Simulation summary

- FeIr₂Ni₄Ge in P4/mmm, No. 123, -0.5% isotropic strain within the (100) plane: GGA-PBE electronic DOS in a window of about ±0.2 eV centered on the Fermi energy 0.812 states/eV per atom, DOS spin polarization near E_F -17.20 %, max. atomic spin moment m_s 2.863 Bohr magnetons, strain-induced change in total energy 0.819 meV per atom, average in-plane stress (σ_xx + σ_yy)/2 (tensile > 0) -2.056 GPa
- V5CN4 in R-3m, +2% biaxial strain in the (11-20) plane: r²SCAN electronic DOS in a window of about ±0.2 eV centered on the Fermi energy 0.760 states/eV per atom, strain-induced change in total energy 13.30 meV per atom, average in-plane stress (σ_xx + σ_yy)/2 (tensile > 0) 11.78 GPa
- Nb₂Zr₂N₃ in I4/mmm, No. 139, uniaxially strained by +3.6% along [110], zero transverse strain: AM05 electronic DOS in a window of about ±0.2 eV centered on the Fermi energy 0.467 states/eV per atom, strain-induced change in total energy 20.36 meV per atom, tension-positive uniaxial stress 13.78 GPa
- RuCoSi2 in P4/mmm, at 3 GPa: r²SCAN electronic DOS in a window of about ±0.2 eV centered on the Fermi energy 0.418 states/eV per atom
- Sr₂TiNbO₆ in P4/mmm, No. 123, uniaxial [100] strain of +1%: PW91 electronic DOS in a window of about ±0.2 eV centered on the Fermi energy 0.203 states/eV per atom
- Mg₆HgSn in P4/mmm, No. 123: GGA-PBEsol electronic DOS in a window of about ±0.2 eV centered on the Fermi energy 0.420 states/eV per atom
- TiTaS2Te2, sheet, +2% biaxial strain in its plane: GGA-PBEsol electronic DOS in a window of about ±0.2 eV centered on the Fermi energy 0.595 states/eV per atom, strain-induced change in total energy 6.897 meV per atom, average in-plane stress (tensile positive) 1.603 N/m
- WAl₂ in Cmmm, No. 65: GGA-PBE electronic DOS in a window of about ±0.2 eV centered on the Fermi energy 0.656 states/eV per atom
- BaPb₂Sb₂ in Cmc2₁, No. 36: SCAN (remark: doubtful) electronic DOS in a window of about ±0.2 eV centered on the Fermi energy 0.222 states/eV per atom
- CsHgSe in Cmcm, on the lattice of CsAuSe: GGA-PBE electronic DOS in a window of about ±0.2 eV centered on the Fermi energy 1.012 states/eV per atom
- TiNb₃Ru₄ in P4/mmm, No. 123, -1.2% isotropic strain within the (001) plane: r²SCAN electronic DOS in a window of about ±0.2 eV centered on the Fermi energy 1.105 states/eV per atom
- Ti₃Nb₂N₅ in R3̄m, No. 166: r2SCAN+rVV10 electronic DOS in a window of about ±0.2 eV centered on the Fermi energy 0.390 states/eV per atom
- InAlNAs in R3m, No. 160: GGA-PBE electronic DOS in a window of about ±0.2 eV centered on the Fermi energy 0.094 states/eV per atom
- RuCuNi in I4mm, No. 107: LAK electronic DOS in a window of about ±0.2 eV centered on the Fermi energy 1.132 states/eV per atom, average electron speed at the Fermi level 3.017 10⁵ m/s
- TiSnS₄ in P2/m, No. 10, with the lattice vectors of ZrSnS₄: GGA-PBE electronic DOS in a window of about ±0.2 eV centered on the Fermi energy 0.186 states/eV per atom
- Cu: GGA-PBEsol electronic DOS in a window of about ±0.2 eV centered on the Fermi energy 0.303 states/eV per atom, average electron speed at the Fermi level 10.78 10⁵ m/s
- NbMo₃ in Cmmm, No. 65: r2SCAN+SOC electronic DOS in a window of about ±0.2 eV centered on the Fermi energy 0.474 states/eV per atom, average electron speed at the Fermi level 7.299 10⁵ m/s
- Pd: GGA-PBEsol electronic DOS in a window of about ±0.2 eV centered on the Fermi energy 2.127 states/eV per atom, average electron speed at the Fermi level 2.997 10⁵ m/s, Hill shear modulus 53.13 GPa, E_VRH 146.8 GPa, Poisson's ratio (Voigt–Reuss–Hill average) 0.381, longitudinal wave velocity of the polycrystalline aggregate 4.767 km s⁻¹ [experiment: shear modulus 46 GPa, Young's modulus 112 GPa (in tension), Poisson's ratio 0.39 (fcc, 298 K, annealed), longitudinal speed of sound 4540 m/s, or 4.54 km/s (fcc, 293 K)]
- ScZnTlC₂ in P4̄m2, No. 115, under 10 GPa pressure: LAK (remark: doubtful) electronic DOS in a window of about ±0.2 eV centered on the Fermi energy 0.061 states/eV per atom
- TiN: r²SCAN electronic DOS in a window of about ±0.2 eV centered on the Fermi energy 0.411 states/eV per atom, average electron speed at the Fermi level 7.248 10⁵ m/s
- BaCrSb₂ in I4/mmm, No. 139: r²SCAN electronic DOS in a window of about ±0.2 eV centered on the Fermi energy 0.680 states/eV per atom, max. atomic spin moment m_s 3.745 Bohr magnetons
- ScB₃N₄ in Pmm2, No. 25: r2SCAN+rVV10 electronic DOS in a window of about ±0.2 eV centered on the Fermi energy 0.094 states/eV per atom
- Sn in Fm3̄m, No. 225: TPSS electronic DOS in a window of about ±0.2 eV centered on the Fermi energy 0.541 states/eV per atom, average electron speed at the Fermi level 14.65 10⁵ m/s, ΔE relative to P63/mmc -67.48 meV per atom
- Si4C3Ge in Cm: GGA-PBEsol electronic DOS in a window of about ±0.2 eV centered on the Fermi energy 0.150 states/eV per atom